{"compound": "cubic NaYRuH₆", "space_group": "F4̄3m", "method": "r²SCAN", "single-axis rms displacement u_rms (Na, 298 K) [Å]": 0.103, "single-axis rms displacement u_rms (Y, 298 K) [Å]": 0.075, "single-axis rms displacement u_rms (Ru, 298 K) [Å]": 0.067, "single-axis rms displacement u_rms (H, 298 K) [Å]": 0.153}
{"compound": "LiCaGaF6", "space_group": "P-31c", "system": "electrons", "method": "HSE06 + SOC", "Seebeck coefficient S at T = 900 K and doping concentration 1e+18 cm⁻³ [μV K⁻¹]": -572, "Seebeck coefficient S at T = 900 K and doping concentration 1e+19 cm⁻³ [μV K⁻¹]": -375, "Seebeck coefficient S at T = 900 K and doping concentration 1e+20 cm⁻³ [μV K⁻¹]": -189}